GGA-PBEsol run on Ce₂O₂S (P3̄m1, trigonal), under biaxial strain of +2% in the (0001) plane finished: calculated energy gap = 0.0 eV
HSEsol run on TiCrP (P6̄2m, hexagonal), +2.4% biaxial strain parallel to (0001), zero out-of-plane strain finished: calculated energy gap = 0.0 eV
r2SCAN+rVV10 run on TiVPtS₆ (Cm, monoclinic), under biaxial strain of -3% in the (010) plane finished: calculated energy gap = 0.0 eV
vdW-DF2 run on Nb8Au (I4/mmm) finished: calculated energy gap = 0.0 eV